PtLiSi (space group F-43m), +3% biaxial strain in the (001) plane
functional: DFT (r2SCAN)
lowest zone-center optical phonon frequency (negative if imaginary): 236.7 cm-1